DFT results

At the DFT-PBEsol level, the V_Pb^× defect (site 3 of 4) in Pb4SnZnTe6 (P1, No. 1) (36-atom cell) shows an avg. 1NN radial relaxation around the defect (+ outward, − inward) of -0.023 Å and a maximum change in position of a host atom of 0.864 Å. At the DFT-PBEsol level, the In_Ga^× defect in ordered In0.25Ga0.5Al0.25As (C2/m, No. 12) (32-atom cell) shows an avg. 1NN radial relaxation around the defect (+ outward, − inward) of 0.093 Å and a maximum change in position of a host atom of 0.111 Å. According to DFT-r2SCAN, the Pt_Hf^× defect in Hf2Pt9Ga (P4/mmm, No. 123) (24-atom cell) has an avg. 1NN radial relaxation around the defect (+ outward, − inward) of 0.007 Å and a maximum change in position of a host atom of 0.153 Å. At the DFT-PBEsol level, the V_Co^× defect in CoPdNi6 (Cmmm, No. 65) (32-atom cell) shows an avg. 1NN radial relaxation around the defect (+ outward, − inward) of -0.013 Å and a maximum change in position of a host atom of 0.016 Å. According to DFT-r2SCAN, the V_Ge^× defect in La8Ge3Se5 (R-3m, No. 166) (32-atom cell) has an avg. 1NN radial relaxation around the defect (+ outward, − inward) of 0.050 Å and a maximum change in position of a host atom of 0.072 Å. At the DFT-r2SCAN level, the Se_S^× defect (site 1 of 2) in ordered Cd0.5Zn0.5S0.75Se0.25 (Amm2, No. 38) (32-atom cell) shows an avg. 1NN radial relaxation around the defect (+ outward, − inward) of 0.085 Å and a maximum change in position of a host atom of 0.097 Å. According to DFT-r2SCAN, a neutral Cu-on-Fe antisite in CuMnFe4O8 (F-43m) (28-atom cell) (remark: doubtful) has an avg. 1NN radial relaxation around the defect (+ outward, − inward) of 0.012 Å and a maximum change in position of a host atom of 0.047 Å. At the r²SCAN+D3(BJ) level, a neutral Se-on-S antisite (site 5 of 5) in HfSn3S5Se3 (Pm) (36-atom cell) shows an avg. 1NN radial relaxation around the defect (+ outward, − inward) of 0.018 Å and a maximum change in position of a host atom of 0.027 Å. According to DFT-r2SCAN, the V_Si^× defect (next to 4 Ge) in Sn2Si4CGe5 (R3, No. 146) (24-atom cell) has an avg. 1NN radial relaxation around the defect (+ outward, − inward) of -0.409 Å and a maximum change in position of a host atom of 0.515 Å. At the DFT-r2SCAN level, the V_P^× defect in YbNi4P2 (P42/mnm, No. 136) (28-atom cell) shows an avg. 1NN radial relaxation around the defect (+ outward, − inward) of 0.063 Å and a maximum change in position of a host atom of 0.239 Å. According to DFT-r2SCAN, the Rh_Hf^× defect in HfTiMnRh (P4mm, No. 99) (32-atom cell) has an avg. 1NN radial relaxation around the defect (+ outward, − inward) of -0.029 Å and a maximum change in position of a host atom of 0.126 Å. At the DFT-r2SCAN level, the V_Hf^× defect in HfPtNi4 (F-43m, No. 216) (24-atom cell) shows an avg. 1NN radial relaxation around the defect (+ outward, − inward) of -0.009 Å and a maximum change in position of a host atom of 0.016 Å.